DFT results

Cu9SnRh2 (space group Immm) | SG4 | heat of formation: 0.0 eV per atom
NaLuTe2 (space group P-3m1) | DFT-r2SCAN | heat of formation: -1.5 eV per atom
LaCuN (space group P42/mmc) | BEEF-vdW | heat of formation: -0.6 eV per atom
Ti3Pt2NiGa3 (space group P-62m) | DFT-PBEsol | heat of formation: -0.8 eV per atom
YScAl4 (space group F-43m) | DFT-PBEsol | heat of formation: -0.5 eV per atom
ScSbCo2O6 (space group R3) | DFT-PBEsol (remark: not the ground state) | heat of formation: -1.6 eV per atom
PbHg2ZnTe4 (space group P-4m2) | MS-B86bl | heat of formation: -0.2 eV per atom
ScHfRh2 (space group Fm-3m) | SevenNet-l3i5 (machine-learned potential) | heat of formation: -1.0 eV per atom